According to PET-OMat-S (machine-learned potential), Mo2WNb2 in No. 42 has a V/N of 16.8 Å3/atom.

According to PBEsol, the (11-20) surface of Nb2CSb MAX phase in P63/mmc (8.3 Å film) has a N(E) within ~0.2 eV of EF of 0.667 states/eV per atom.

At the PBE level, HfTi2N3 in P2/m shows a unit cell dimension a of 5.347 Å, a unit-cell parameter b of 3.093 Å and a unit-cell edge length c of 7.546 Å.

According to PET-OMat-S (machine-learned potential), NiFeMn2 in No. 99 has a G_VRH of 76.18 GPa, a Young's modulus (Voigt–Reuss–Hill average) of 185.0 GPa, an elastic stiffness coefficient c11 of 236.2 GPa, an elastic stiffness coefficient c12 of -21.89 GPa, an elastic stiffness coefficient c13 of 94.15 GPa and an elastic stiffness coefficient c33 of 188.7 GPa.